Simulation summary

| Formula | System | Functional | Remark | ¹⁷O NMR quadrupolar coupling parameter C_Q [MHz] |
|---|---|---|---|---|
| low-density amorphous InGaZnO4 (5.24 g/cm³) | O atom (bonded to 2 Ga and 1 Zn at 1.81 to 2.05 Å), defect-free, quenched sample 3 | HSE06 on r²SCAN geometries | such values missed their lab check; a learned potential made the glass | 5.66 |